{"formula": "F_O in amorphous In-Zn oxide (In:Zn = 1:2)", "case": "at an O site originally bonded to Zn at 1.95 Å, In at 2.15 Å, In at 2.23 Å, Zn at 2.46 Å, In at 2.48 Å", "xc": "HISS", "remark": "a learned potential made the glass; not checked against measurements; one site in one model; one of its charges may have a lower form", "(+/-) charge transition level below the CBM [eV]": -1.51}